Q: What does DFT (r2SCAN) give for a Zn atom (neighbours O at 1.92, 1.96 and 1.97 Å; nearest metal Ga at 2.94 Å; 1.75 Å from the defect) with the most spin in its sphere at an O vacancy (charge +1; the missing O was bonded to 3 In and 1 Zn; nearest metals Zn at 1.8 Å, In at 2.2 Å, In at 2.4 Å, In at 2.5 Å and Zn at 3.0 Å) in InGaZnO4 with an amorphous structure (remark: a learned potential made the glass; this form is never the stable one in HSE06)?
A: The net s spin on the atom (in its PAW sphere) is 0.068 electrons, the net p spin on the atom (in its PAW sphere) is 0.058 electrons and the net d spin on the atom (in its PAW sphere) is 0.001 electrons.

Q: What does DFT (r2SCAN) give for an H atom (neighbours Zn at 1.66 Å (which has 3 O), Zn at 1.72 Å (3 O); nearest O at 2.69 and 2.71 Å) at an O vacancy holding one H (charge 0; as H on metal; the missing O was bonded to 5 Zn; nearest metals Zn at 2.0 Å, Zn at 2.2 Å, Zn at 2.2 Å, Zn at 2.4 Å and Zn at 2.4 Å) in amorphous GaZnO_x (Ga/Zn = 1/5) (remark: a learned potential made the glass; it may ionize in a larger cell; this form is never the stable one in HSE06)?
A: The net s spin on the atom (in its PAW sphere) is 0.013 electrons.

Task: estimate the DFT (r2SCAN) result for an O atom (neighbours Ga at 1.79 Å (which has 3 O), Zn at 1.89 Å (4 O), Zn at 1.91 Å (5 O); 2.78 Å from the defect) at an O vacancy (charge +1; the missing O was bonded to 2 Ga and 1 Zn; nearest metals Ga at 1.7 Å, Ga at 1.9 Å, Zn at 2.6 Å, Zn at 2.8 Å and Ga at 3.3 Å) in amorphous GaZnO_x (Ga/Zn = 1/1) (remark: a learned potential made the glass; it may ionize in a larger cell; this form is never the stable one in HSE06).
Answer: net s spin on the atom (in its PAW sphere) 0.005 electrons and net p spin on the atom (in its PAW sphere) 0.045 electrons

Task: estimate the HSE06 on r2SCAN geometries result for a Zn atom (neighbours O at 1.95, 1.98, 2.01 and 2.06 Å; H at 1.88 Å; nearest metal Zn at 2.87 Å; 1.88 Å from the defect) at interstitial H (charge 0; as H on metal; nearest metals Zn at 1.8 Å, Zn at 1.9 Å, Zn at 2.6 Å, Ga at 2.6 Å and Zn at 3.0 Å) in amorphous phase of In-Ga-Zn-O with 2:1:3 cation stoichiometry (remark: a learned potential made the glass; the structure isn't a minimum in HSE06; this form is never the stable one in HSE06).
Answer: net s spin on the atom (in its PAW sphere) -0.007 electrons, net p spin on the atom (in its PAW sphere) 0.005 electrons and net d spin on the atom (in its PAW sphere) 0.036 electrons

Q: What does DFT (r2SCAN) give for a Zn atom (neighbours O at 2.00, 2.01, 2.08, 2.21 and 2.35 Å; H at 1.81 Å; nearest metal Zn at 3.01 Å; 1.81 Å from the defect) at interstitial H (charge 0; as H on metal; nearest metals Zn at 1.8 Å, Zn at 1.8 Å, Zn at 1.9 Å, Zn at 2.8 Å and In at 3.2 Å) in amorphous InZnO_x (In/Zn = 1/2) (remark: a learned potential made the glass; this form is never the stable one in HSE06)?
A: The net s spin on the atom (in its PAW sphere) is -0.004 electrons, the net p spin on the atom (in its PAW sphere) is 0.002 electrons and the net d spin on the atom (in its PAW sphere) is 0.052 electrons.

Q: What does LAK on r2SCAN geometries give for a Ga atom (neighbours O at 1.82, 1.83, 1.86 and 1.89 Å; nearest metal Ga at 2.90 Å; 4.24 Å from the defect) at an O vacancy holding one H (charge 0; as H on metal; the missing O was bonded to 2 Ga and 1 Zn; nearest metals Ga at 1.7 Å, Ga at 1.8 Å, Zn at 2.4 Å, Ga at 2.9 Å and Ga at 3.1 Å) in amorphous Ga-Zn oxide (Ga:Zn = 5:1) (remark: a learned potential made the glass; this form is never the stable one in HSE06)?
A: The net s spin on the atom (in its PAW sphere) is 0.001 electrons, the net p spin on the atom (in its PAW sphere) is 0.002 electrons and the net d spin on the atom (in its PAW sphere) is 0.001 electrons.

Task: estimate the LAK on r2SCAN geometries result for a Zn atom (neighbours O at 1.95, 1.95 and 2.14 Å; nearest metal In at 2.77 Å; 1.69 Å from the defect) with the most spin in its sphere at an O vacancy (charge +1; the missing O was bonded to 1 In, 1 Ga and 1 Zn; nearest metals Zn at 1.7 Å, Ga at 2.0 Å, In at 2.2 Å, Ga at 2.8 Å and Zn at 3.5 Å) in amorphous phase of In-Ga-Zn-O with 2:1:1 cation stoichiometry (remark: a learned potential made the glass; it may ionize in a larger cell; this form is never the stable one in HSE06).
Answer: net s spin on the atom (in its PAW sphere) 0.111 electrons, net p spin on the atom (in its PAW sphere) 0.081 electrons and net d spin on the atom (in its PAW sphere) -0.013 electrons

Task: estimate the LAK on r2SCAN geometries result for an O atom (neighbours Ga at 1.85 Å (which has 5 O), Ga at 1.95 Å (5 O), Ga at 2.02 Å (5 O); H at 2.28 Å; 2.28 Å from the defect) at interstitial H (charge 0; as unbonded H; nearest metals Ga at 2.4 Å, Ga at 2.4 Å, Ga at 2.5 Å, Ga at 2.7 Å and Ga at 3.0 Å) in Ga2O3 with an amorphous structure (remark: a learned potential made the glass; this form is never the stable one in HSE06).
Answer: net s spin on the atom (in its PAW sphere) 0.004 electrons and net p spin on the atom (in its PAW sphere) 0.072 electrons

Task: estimate the DFT (r2SCAN) result for an In atom (neighbours O at 2.07, 2.11, 2.12, 2.18 and 2.52 Å; nearest metal In at 3.10 Å; 2.43 Å from the defect) at an O vacancy (charge +1; the missing O was bonded to 4 In; nearest metals In at 2.1 Å, In at 2.3 Å, In at 2.4 Å, In at 2.4 Å and Zn at 3.3 Å) in amorphous InZnO_x (In/Zn = 1/1) (remark: a learned potential made the glass; it may ionize in a larger cell; this form is never the stable one in HSE06).
Answer: net s spin on the atom (in its PAW sphere) 0.007 electrons, net p spin on the atom (in its PAW sphere) 0.001 electrons and net d spin on the atom (in its PAW sphere) 0.002 electrons

Q: What does HSE06 on r2SCAN geometries give for a Zn atom (neighbours O at 1.91 and 1.94 Å; H at 1.67 and 1.70 Å; nearest metal Zn at 2.79 Å; 1.67 Å from the defect) at an O vacancy holding two H (charge +1; as two H on metals; the missing O was bonded to 4 Zn; nearest metals Zn at 1.7 Å, Zn at 2.0 Å, Zn at 2.5 Å, Zn at 3.2 Å and Zn at 3.5 Å) in amorphous InZnO_x (In/Zn = 1/3) (remark: a learned potential made the glass; the structure isn't a minimum in HSE06; this form is never the stable one in HSE06)?
A: The net s spin on the atom (in its PAW sphere) is 0.000 electrons, the net p spin on the atom (in its PAW sphere) is 0.037 electrons and the net d spin on the atom (in its PAW sphere) is 0.031 electrons.

Task: estimate the HSE06 on r2SCAN geometries result for an In atom (neighbours O at 2.04, 2.06, 2.20, 2.25, 2.43 and 2.45 Å; nearest metal Zn at 2.94 Å; 5.48 Å from the defect) at an O vacancy holding one H (charge 0; as H on metal; the missing O was bonded to 3 In and 1 Ga; nearest metals In at 1.8 Å, In at 1.9 Å, In at 2.5 Å, In at 3.3 Å and In at 3.4 Å) in amorphous phase of In-Ga-Zn-O with 4:1:1 cation stoichiometry (remark: a learned potential made the glass; it may ionize in a larger cell; this form is never the stable one in HSE06).
Answer: net s spin on the atom (in its PAW sphere) 0.002 electrons, net p spin on the atom (in its PAW sphere) 0.001 electrons and net d spin on the atom (in its PAW sphere) 0.001 electrons